Within LC-ωPBE-D3(BJ)/SMD//B3LYP-D4, the aqueous-phase F⁻ attack that cleaves the Si–N bond of the SiN_x model cluster Si(NH$_{2}$)F$_{2}$-N(SiH$_{3}$)$_{2}$ (3 further explicit waters, etchant at 1 mol/L, associative path) (remark: this method missed its lab check; in ωB97M-V/SMD it lies below a neighboring minimum, so is no barrier from that side) is found to have a ΔG(TS3, H transfer) vs. separated reactants at 25 °C of 18.1 kJ mol⁻¹.